DFT results

A Ga atom (bonded to 4 O; 3.44 Å from the defect) at an O vacancy (charge +2; the missing O was bonded to 1 In, 1 Ga and 2 Zn; nearest metals Zn at 1.9 Å, Ga at 2.4 Å, Zn at 2.5 Å, In at 2.6 Å and Ga at 3.4 Å) in InGaZnO4 in the amorphous phase was studied in r2SCAN meta-GGA (remark: such values missed their lab check; a learned potential made the glass; includes a lasting rearrangement of the glass), where its ⁷¹Ga QCC (C_Q) equals 11.8 MHz and its EFG tensor asymmetry equals 0.83.